crystal & theory & result \\
\hline
Si₁₋ₓGeₓ (x = 0.71875)–Ge heterointerface grown on Ge(110) & HSE06 with spin–orbit coupling & CBO (Ge relative to Si₀.₂₈₁₂₅Ge₀.₇₁₈₇₅) 0.027 eV; VBO (Si₀.₂₈₁₂₅Ge₀.₇₁₈₇₅ relative to Ge) -0.189 eV; calculated E_g(Si₀.₂₈₁₂₅Ge₀.₇₁₈₇₅) 0.878 eV; calculated E_g(Ge) 0.716 eV \\
ZrSi2-type HfGe₂ (010) on a trigonal TiTe₂ (0001) substrate & r²SCAN+rVV10 & work of separation 1.24 J/m²; d_min (film–substrate) 2.74 Å; contact potential difference -1.24 eV \\